Simulation summary

Ca₂PtIn in #38 by r2SCAN -> closest Pt–In contact distance 2.70 Å, closest Ca–Pt contact distance 3.12 Å, closest Ca–In contact distance 3.16 Å
Rh₁₇Ge₂₂ in #122 by r2SCAN -> closest Rh–Ge contact distance 2.40 Å
Ca4GeI4 in C2/m by r2SCAN+rVV10 -> closest Ca–Ge contact distance 2.84 Å, closest Ca–I contact distance 3.19 Å
Rb₂LiPS₄ in #2 by r2SCAN+rVV10 -> closest P–S contact distance 2.03 Å, closest Li–S contact distance 2.40 Å, closest Rb–S contact distance 3.23 Å
Sc₄Ni₇Ge₆ in #229 by r2SCAN -> closest Ni–Ge contact distance 2.43 Å, closest Sc–Ni contact distance 2.78 Å
Ba₃Fe₂WO₉ in #186 by r2SCAN+U -> closest W–O contact distance 1.90 Å, closest Fe–O contact distance 1.91 Å, closest Ba–O contact distance 2.85 Å
PbCr5Se8 in C2/m by r2SCAN -> closest Cr–Se contact distance 2.48 Å, closest Pb–Se contact distance 3.06 Å
CsY₅Te₈ in #12 by r2SCAN+rVV10 -> closest Y–Te contact distance 3.00 Å, closest Cs–Te contact distance 4.04 Å
Ca2MgPd4As3 in P-4m2 by r2SCAN -> closest Pd–As contact distance 2.42 Å, closest Mg–Pd contact distance 2.62 Å, closest Ca–As contact distance 3.13 Å
Na2MnUN4 in P2/m by r2SCAN -> closest Mn–N contact distance 2.01 Å, closest U–N contact distance 2.10 Å, closest Na–N contact distance 2.46 Å
MgRhCuZn in #216 by r2SCAN -> closest Mg–Cu contact distance 2.61 Å, closest Mg–Rh contact distance 2.61 Å, closest Rh–Zn contact distance 2.61 Å
Y2PdTe in Cmcm by r2SCAN+rVV10 -> closest Y–Pd contact distance 2.84 Å, closest Y–Te contact distance 3.09 Å
Cs₂LiAcCl₆ in #225 by r2SCAN+rVV10 -> closest Li–Cl contact distance 2.54 Å, closest Ac–Cl contact distance 2.84 Å, closest Cs–Cl contact distance 3.81 Å
RbPbIn₂Br₅ in #36 by r2SCAN+rVV10 -> closest Pb–Br contact distance 2.98 Å, closest In–Br contact distance 3.12 Å, closest Rb–Br contact distance 3.29 Å
Pr4As3 in I-43d by r2SCAN+rVV10 -> closest Pr–As contact distance 2.98 Å
Sc₂TiRh₃ in #65 by r2SCAN -> closest Ti–Rh contact distance 2.65 Å, closest Sc–Rh contact distance 2.74 Å
Ca₅SiO₄(PO₄)₂ in #19 by r2SCAN -> closest P–O contact distance 1.54 Å, closest Si–O contact distance 1.63 Å, closest Ca–O contact distance 2.27 Å
B2 YZn in Pm-3m by r2SCAN -> closest Y–Zn contact distance 3.09 Å
C11H12OS2 in P-1 by r2SCAN+rVV10 -> closest H–O contact distance 1.01 Å, closest C–H contact distance 1.08 Å, closest C–O contact distance 1.32 Å, nearest-neighbour C–C distance 1.38 Å, closest C–S contact distance 1.68 Å
RaPtH₆ in #166 by r2SCAN -> closest Pt–H contact distance 1.63 Å, closest Ra–H contact distance 2.91 Å
GdRhIn in P-62m by r2SCAN -> closest Rh–In contact distance 2.75 Å, closest Gd–Rh contact distance 3.01 Å
Ca3Co3N5 in P-1 by r2SCAN -> closest Co–N contact distance 1.81 Å, closest Ca–N contact distance 2.33 Å
In₈GaBi₆ in #148 by r2SCAN+rVV10 -> closest In–Bi contact distance 3.08 Å, closest Ga–Bi contact distance 3.15 Å
La₅MgIn₃ in #193 by r2SCAN -> closest La–In contact distance 3.25 Å, nearest-neighbour La–La distance 3.47 Å, nearest-neighbour Mg–Mg distance 3.47 Å